* a-In–Ga–Zn–O with cation ratio In:Ga:Zn = 3:1:2, O atom (neighbours Zn at 2.04 Å (which has 5 O), In at 2.10 Å (5 O), In at 2.18 Å (5 O), In at 2.28 Å (5 O); 2.36 Å from the defect) at an O vacancy (charge +2; the missing O was bonded to 4 In; nearest metals In at 2.3 Å, In at 2.4 Å, In at 2.5 Å, In at 2.6 Å and Ga at 3.5 Å), 1 eV smearing, energy calibration from the experimental ZnO peak position: r²SCAN with a full core hole (remark: not checked against measurements; a learned potential made the glass) cross section at the 1st of 4 maxima in the O K-edge NEXAFS spectrum 1.13 Mb, cross section at the 2nd of 4 maxima in the O K-edge NEXAFS 0.68 Mb, σ_abs at the 3rd of 4 O K-edge peaks 0.76 Mb, O K-edge NEXAFS peak height (absolute cross section, 4th of 4 peaks) 0.47 Mb
* cubic Y2O3, Hf–N defect pair (Hf_Y–N_O), charge state 0, at the Y site coordinated by 6 O at 2.25–2.33 Å: r²SCAN average net Bader charge of 2 oxygen atoms at a distance of 2.3 Å from the defect centre -1.45 e, Bader charge on a single O atom at 2.5 Å from the defect centre -1.44 e, Bader charge on a single O atom at 2.7 Å from the defect centre -1.44 e, Bader charge on a single Y atom at 2.7 Å from the defect centre 2.18 e, Bader charge on a single Y atom at 2.8 Å from the defect centre 2.17 e, Bader charge on a single Y atom at 3.0 Å from the defect centre 2.17 e
* HOCl + Ge(SiH3)4 → HCl + Ge(SiH3)3(OSiH3) (in water), undissociated species, c = 1 mol/L, pure H2O as implicit solvent only: PBE0-D3(BJ)/SMD//B3LYP-D4 (remark: checked against only a few measurements) ΔG of reaction (25 °C) -294.5 kJ mol⁻¹
* amorphous In-Zn oxide (In:Zn = 1:1), O atom (bonded to 2 In and 2 Zn at 2.05 to 2.12 Å), defect-free, quenched sample 5: HSE06 on r²SCAN geometries (remark: such values missed their lab check; a learned potential made the glass) oxygen-17 quadrupolar coupling C_Q -3.18 MHz
* bare r-TiO2(110) (rutile phase), surface O atom (bonded to 2 Ti, and to Si of the adsorbate; 0.2 Å above the adsorbate-free surface's top heavy atom) beside the adsorbed product of the step Si2Cl6 → SiCl3* + SiCl3* (SiCl3 = trichlorosilyl), adsorption density 0.87 nm⁻²: HSE06 ΔSCF on r²SCAN+rVV10 geometries (remark: its lab check passed, but had no case like this; the product may have lower forms) O 1s core-level binding energy (CLBE, from the surface's pre-adsorption vacuum level, aligned to one measured peak) 537.02 eV, EB(O 1s) − EB(substrate O 1s) 0.88 eV
* 5-layer stack of BN in Ab Ba Ab Ba Ab stacking, atomic planes listed from the bottom, A/B/C for anions and a/b/c for cations: optB86b-vdW (remark: not checked against measurements; this method probably binds layers somewhat too strongly) per-interface interlayer cohesive energy 25.38 meV/Å^2
* polar orthorhombic (Pca21) HfO2 with La on 6.25% of the cation sites, compensating vacancies on 1.56% of the O sites and uncompensated vacancies on 1.56% of the O sites, stress-free, one quasi-random Hf30La2O62 cell, uniform polarization reversal with oxygen crossing the cation planes, through Pbcm: r²SCAN (remark: not checked against measurements; an electronic state is unsure) half of the polarisation reversal 2P_s along the c-axis 71.7 μC/cm²
* wurtzite GaN (P63mc), Sn on Ga's site next to a vacancy of Ga, charge 0, spin 1, about Cs symmetry, nucleus: Ga with 4 N at 1.88 to 1.97 Å, 3.86 Å from the atom with the most spin: HSE (remark: the isotropic part lacks core polarization) isotropic hf interaction constant a of ⁶⁹Ga -5.30 MHz, dipolar hyperfine coupling T(⁶⁹Ga) (A∥ = A_iso + 2T) 0.18 MHz
* bare, unpassivated (110) InP, C atom (in C2H6N; bonded to 3 H and N; one of 2 alike) of reacted Sn(NMe2)4 (split into C6H18N3Sn (on In) and C2H6N (on P)), adsorption density 0.68 nm⁻²: PBEsol ΔSCF on r²SCAN+rVV10 geometries (remark: not checked against measurements; other products may be lower) ΔEB(C 1s) vs. gas-phase Sn[N(CH3)2]4 (C bonded to 3 H and N) -0.58 eV
* AlH2(acac) adsorbed on Al-terminated Ni2Al3(10-11), acac: acetylacetonate: rev-vdW-DF2 (remark: a bond is so stretched that an adsorbate may be little more than its pieces) shortest Al(adsorbate)–Al(surface) bond length 2.77 Å, minimum adsorbate–surface C–Al distance 2.15 Å, minimum adsorbate–surface O–Al distance 1.84 Å, minimum adsorbate–surface H–Al distance 1.67 Å, max. C-C bond length (adsorbate) 1.52 Å, length of the longest Al-O bond within the adsorbed species 1.93 Å
* ZrSiO4 (I41/amd), La on Zr's site next to La on Zr's site, charge -1, spin 1/2, about Cs symmetry, nucleus: O with 1 Si at 1.62 Å and 2 La at 2.39 to 2.41 Å, with the most spin: PBEsol on HSE06 geometries ¹⁷O isotropic hyperfine coupling constant -10.8 MHz, ¹⁷O anisotropic HFCC A_aniso (A∥ = A_iso + 2A_aniso) -39.3 MHz, electric quadrupole interaction constant eQV_zz/h of O-17 -3.83 MHz, atomic spin population (Voronoi partitioning) 0.255 electrons
* vacant O site near the interface of SiO2 on the (001) surface of Si0.75Ge0.25 strained to Si, 5.7 Å into the amorphous SiO2 from interface 1, total charge 0, reaction: Si-Si + a free H atom → Si• + H-Si, or a bridge of H: HSE (remark: one path at one site in one model; may include a change elsewhere in the stack; not checked against measurements) activation energy of the forward reaction 0.04 eV, backward barrier 1.78 eV, energy difference between final and initial states, E_f − Ei -1.74 eV
* aqueous species Ti(NH3)(OH)(H2O)4²⁺, geometry: octahedral, multiplicity: 2: ωB97M-V/SMD//B3LYP-D4 with no outer waters ε_HOMO -8.774 eV, E_LUMO (possibly a diffuse state) 0.352 eV, continuum-model energy of solvation -924.7 kJ mol⁻¹, dipole moment in the center-of-mass frame 9.42 D
* Ce-doped polar orthorhombic HfO2 (Pca2₁) with Ce on 12.5% of cation sites, film orientation (001), biaxial strain +2%, one Hf28Ce4O64 SQS, switching path: uniform, via tetragonal: DFT-LDA (remark: not checked against measurements; the tetragonal structure is distorted) polarization switching barrier 49.5 meV per formula unit, ΔE(reversed − initial), same dopant site occupancy 2.7 meV per formula unit, half of the polarisation reversal 2P_s along the c-axis 45.6 μC/cm²
* complex of one oxygen vacancy and 2 hydrogen atoms near the a-HfO2/a-Al2O3 interface, at a depth of 0.1 Å in amorphous Al2O3 from interface 1: r²SCAN (remark: one site in one model; the defect moves or rebonds away from this site; a lower structure may be missing; the passivant doesn't stay bonded at the defect; its depth differs with its charge; not checked against measurements) total detachment energy of 2 H to free atoms, Fermi level at the valence band edge of amorphous HfO2 8.35 eV, EB (positive = exothermic binding) from 2 atomic H, midgap EF in a-HfO2 3.90 eV
* gas-phase proton-transfer ligand exchange between SiI2(CH3)(N(CH3)2) and HI forming SiI3N(CH3)2 + CH4: transition-state theory with Eckart tunneling on PBE0-D3(BJ)//ωB97X-D3(BJ) (remark: the same calculation in ωB97M-V missed its lab check on rates) log10 k at 100 °C (high-pressure limit, k in cm³ molecule⁻¹ s⁻¹) -38.5, log10 k at 200 °C (high-pressure limit, k in cm³ molecule⁻¹ s⁻¹) -33.4, log10 k at 300 °C (high-pressure limit, k in cm³ molecule⁻¹ s⁻¹) -30.0, log10 k at 400 °C (high-pressure limit, k in cm³ molecule⁻¹ s⁻¹) -27.6